Simulation summary

Calculations on Ta incorporated on the Nb sublattice (Ta_Nb) in monoclinic Nb2O3 in C2/c (x_Ta = 25%) with r2SCAN yield a lattice constant a of 9.350 Å, a lattice constant b of 5.237 Å, a lattice constant c of 5.171 Å, a mean distance from the doped site to its 6 nearest neighbours of 2.122 Å and a change in volume per atom of -0.003 %. Calculations on Os incorporated on the Fe sublattice (Os_Fe) in tetragonal CaFeRuSi2 in I-4m2 (on 1 of 5 sublattice sites) with r2SCAN yield a lattice constant a of 4.096 Å, a lattice constant c of 9.683 Å, a mean distance from the doped site to its 4 nearest neighbours of 2.379 Å and a change in volume per atom of 1.099 %. With r2SCAN, we obtain for W incorporated on the Hf sublattice (W_Hf) in orthorhombic CoHfSi in Pnma (x_W = 12.5%) a lattice constant a of 6.299 Å, a lattice constant b of 3.769 Å, a lattice constant c of 7.042 Å, a mean distance from the doped site to its 16 nearest neighbours of 2.915 Å and a change in volume per atom of -2.002 %. With r²SCAN+rVV10, we obtain for HPbOI in C2/m a lattice constant a of 12.10 Å, a lattice constant b of 4.191 Å, a lattice constant c of 7.836 Å, a density of 6.797 g/cm³, a mean distance to the nearest neighbour of 1.838 Å and a β of the conventional cell of 120.3 °. In the lab, HPbOI (orthorhombic) shows a density of 6.83 g/cm³ (293 K). Calculations on Mo incorporated on the Ta sublattice (Mo_Ta) in tetragonal NiTa in P4/nmm (on 1 of 16 sublattice sites) with r2SCAN yield a lattice constant a of 3.140 Å, a lattice constant c of 5.754 Å, a mean distance from the doped site to its 14 nearest neighbours of 2.849 Å and a change in volume per atom of -0.461 %. Calculations on Li3ScBi2 in C2/m with PBEsol yield a lattice constant a of 7.867 Å, a lattice constant b of 4.546 Å, a lattice constant c of 6.861 Å, a density of 6.548 g/cm³, a mean distance to the nearest neighbour of 2.800 Å and a mean distance from Li to its 7 nearest neighbours of 2.837 Å. Calculations on hexagonal AlGaN3Sc in P6_3mc with r2SCAN yield a lattice constant a of 3.257 Å and a lattice constant c of 15.74 Å. Calculations on monoclinic Mn2Ti7 in C2/m with r2SCAN yield a lattice constant a of 10.06 Å, a lattice constant b of 3.038 Å, a lattice constant c of 9.589 Å, a density of 5.331 g/cm³, a mean distance to the nearest neighbour of 2.523 Å and a β of the conventional cell of 109.0 °. Calculations on Ge substituting for In (site 3 of 3) in La3In5 in Cmcm (1 in 20) with r2SCAN yield a lattice constant a of 10.46 Å, a lattice constant b of 8.477 Å, a lattice constant c of 10.59 Å, a mean distance from the doped site to its 10 nearest neighbours of 3.302 Å and a change in volume per atom of -1.004 %. Calculations on monoclinic Au2Sn4Sr3 in C2/m with PBEsol yield a lattice constant a of 11.47 Å, a lattice constant b of 4.846 Å, a lattice constant c of 9.322 Å, a density of 7.511 g/cm³, a mean distance to the nearest neighbour of 2.932 Å and a β of the conventional cell of 105.0 °. With HSE06, we obtain for Pd incorporated on the Mg sublattice (Pd_Mg) in MgO (on 1 of 27 sublattice sites) a lattice constant a of 4.217 Å, a mean distance from the doped site to its 6 nearest neighbours of 2.199 Å and a change in volume per atom of 1.101 %. With r2SCAN, we obtain for Na incorporated on the W sublattice (Na_W) (11-fold site) in monoclinic Al4W in Cm (on 1 of 6 sublattice sites) a lattice constant a of 5.293 Å, a lattice constant b of 17.82 Å, a lattice constant c of 5.225 Å, a mean distance from the doped site to its 11 nearest neighbours of 2.891 Å and a change in volume per atom of 2.451 %.